Computed values

[r²SCAN-D4//ωB97X-D3(BJ)] gaseous InMe2(nPr), name: dimethyl(propyl)indium (remark: not checked against measurements): ionization energy without geometry relaxation = 8.19 eV, adiabatic IE = 7.26 eV, EA_ad = 0.37 eV, vertical detachment energy (VDE) of the anion = 1.04 eV
[ωB97M-V//ωB97X-D3(BJ)] gaseous V(OMe)3, name: trimethoxovanadium (remark: not checked against measurements): ionization energy without geometry relaxation = 7.60 eV, adiabatic IE = 6.75 eV, EA_ad = 0.80 eV, vertical detachment energy (VDE) of the anion = 1.59 eV
[ωB97M-V//ωB97X-D3(BJ)] gaseous Zr(NMe2)2, name: bis(dimethylamido)zirconium (remark: not checked against measurements; a ground state's spin is unsure; spin-contaminated; not a one-electron transition, so may not be a spectrum's first strong band): ionization energy without geometry relaxation = 5.64 eV
[B2GP-PLYP-D3(BJ)//ωB97X-D3(BJ)] gaseous BCl2(NMe3), name: dichloro(trimethylamine)boron (remark: not checked against measurements): ionization energy without geometry relaxation = 6.29 eV, adiabatic IE = 5.09 eV, adiabatic electron affinity EA_ad (anion fragments into a weakly bound complex) = -0.02 eV, VDE (fragmented anion, loosely held together) = 2.20 eV
[CCSD(T)//ωB97X-D3(BJ)] gaseous Al(NCO)3, name: tris(isocyanato)aluminium (remark: not checked against measurements): ionization energy without geometry relaxation = 11.25 eV, adiabatic IE = 11.00 eV, vertical electron affinity (VEA) = 0.08 eV, EA_ad = 1.56 eV, vertical detachment energy (VDE) of the anion = 2.90 eV
[PBE0-D3(BJ)//ωB97X-D3(BJ)] gaseous Mo(PH3), name: (phosphine)molybdenum (remark: not checked against measurements; a species has a lower, rearranged form): ionization energy without geometry relaxation = 5.67 eV, adiabatic IE = 5.62 eV, vertical electron affinity (VEA) = 0.20 eV
[PBE0-D3(BJ)//ωB97X-D3(BJ)] gaseous InF2Cl, name: chlorodifluoroindium (remark: not checked against measurements): ionization energy without geometry relaxation = 12.39 eV, adiabatic IE = 11.67 eV, vertical electron affinity (VEA) = 1.36 eV, EA_ad = 2.46 eV, vertical detachment energy (VDE) of the anion = 3.52 eV
[r²SCAN-D4//ωB97X-D3(BJ)] gaseous Ru(CO)3(CNMe), name: tricarbonyl(methyl isocyanide)ruthenium (remark: not checked against measurements): ionization energy without geometry relaxation = 7.66 eV, adiabatic IE = 6.90 eV, vertical electron affinity (VEA) = 0.93 eV, EA_ad = 1.55 eV, vertical detachment energy (VDE) of the anion = 2.16 eV